Simulation summary

Task: estimate the PBEsol result for Al₃PO₇ (space group R3m, No. 160).
Answer: lowest zone-centre optic mode frequency (negative when imaginary) 69.85 cm⁻¹, orientationally averaged electronic relative permittivity ε_r,∞ 2.962, mean κ_lat (T = 300 K) 12.65 W m⁻¹ K⁻¹, κ_ph(300 K) perpendicular to the c axis 12.95 W m⁻¹ K⁻¹, c-axis lattice thermal conductivity at 300 K 12.08 W m⁻¹ K⁻¹ and κ_l,avg (300 K, no isotope scattering) 12.66 W m⁻¹ K⁻¹

Task: estimate the PBEsol result for cristobalite-type PNO (space group I2₁2₁2₁, No. 24) ([100] axis strained by +1.6%, remaining dimensions unchanged).
Answer: lowest zone-centre optic mode frequency (negative when imaginary) 208.1 cm⁻¹, orientationally averaged electronic relative permittivity ε_r,∞ 3.210 and polarization-averaged long-wavelength refractive index 1.792

Q: What does SevenNet-0 (machine-learned potential) give for ZnAuLa₂Si₂ (space group P6̄m2, No. 187)?
A: The lowest zone-centre optic mode frequency (negative when imaginary) is 57.07 cm⁻¹.

Q: What does PBEsol give for AlB6N4P3 (space group R3m) (+1.5% biaxial strain in the (0001) plane)?
A: The lowest zone-centre optic mode frequency (negative when imaginary) is 101.0 cm⁻¹.

Q: What does optB88-vdW give for Lu₂S₂Te (space group Immm, No. 71)?
A: The lowest zone-centre optic mode frequency (negative when imaginary) is 26.68 cm⁻¹.

Q: What does Stillinger-Weber (force field) give for ordered Cd₀.₈Hg₀.₂S₀.₈Te₀.₂ (space group Imm2, No. 44) ((001) biaxial strain, ε = -1%)?
A: The lowest zone-centre optic mode frequency (negative when imaginary) is 50.13 cm⁻¹.

Task: estimate the rVV10 result for TiZr₂Se₄S₂ (space group C2/m, No. 12).
Answer: lowest zone-centre optic mode frequency (negative when imaginary) -82.72 cm⁻¹

Task: estimate the PBEsol result for chalcopyrite zinc germanium nitride (+1% biaxial strain in (001), no Poisson relaxation).
Answer: lowest zone-centre optic mode frequency (negative when imaginary) 164.7 cm⁻¹

Task: estimate the PET-MAD-S 1.6 (machine-learned potential) result for Zn₃Cd₂MgS₆ (space group P3m1, No. 156).
Answer: lowest zone-centre optic mode frequency (negative when imaginary) 29.79 cm⁻¹, mean κ_lat (T = 300 K) 7.559 W m⁻¹ K⁻¹, κ_ph(300 K) perpendicular to the c axis 8.418 W m⁻¹ K⁻¹, c-axis lattice thermal conductivity at 300 K 5.839 W m⁻¹ K⁻¹ and κ_l,avg (300 K, no isotope scattering) 7.879 W m⁻¹ K⁻¹

Q: What does PBEsol give for AlVO4 (space group Cmcm) (on the lattice of ScVO4)?
A: The lowest zone-centre optic mode frequency (negative when imaginary) is -129.4 cm⁻¹, the orientationally averaged electronic relative permittivity ε_r,∞ is 3.949 and the polarization-averaged long-wavelength refractive index is 1.987.

Task: estimate the PBEsol result for K₂H₂SSe (space group Pm, No. 6).
Answer: lowest zone-centre optic mode frequency (negative when imaginary) 39.99 cm⁻¹, orientationally averaged electronic relative permittivity ε_r,∞ 3.145 and polarization-averaged long-wavelength refractive index 1.773

Q: What does PBEsol give for LiInTe2 (space group P-3m1) (+0.75% uniaxial strain along [11-20])?
A: The lowest zone-centre optic mode frequency (negative when imaginary) is 85.96 cm⁻¹.

Q: What does PBEsol give for RuRhPtAl3 (space group Amm2) (+3% biaxial strain in the (001) plane)?
A: The lowest zone-centre optic mode frequency (negative when imaginary) is 103.8 cm⁻¹.

Task: estimate the SevenNet-l3i5 (machine-learned potential) result for tetragonal perovskite potassium niobate (+1% strain applied along the [001] axis).
Answer: lowest zone-centre optic mode frequency (negative when imaginary) -104.0 cm⁻¹

Task: estimate the r2SCAN result for Ti2TaMo3 (space group Cmmm).
Answer: lowest zone-centre optic mode frequency (negative when imaginary) 119.4 cm⁻¹

Q: What does CHGNet 0.3.0 (machine-learned potential) give for tantalum monoboride (space group Cmcm, No. 63) (+0.75% strain applied along the [001] axis)?
A: The lowest zone-centre optic mode frequency (negative when imaginary) is 96.14 cm⁻¹.